DFT results

Formula  Symmetry  Theory  Remark  Energy of mixing from La2AlGa and La2AlGe in the Amm2 structure [meV/atom]
La₆Al₃Ga₂Ge  No. 5  r²SCAN  doubtful: the cell and its end members may not have kept one structure  -1.626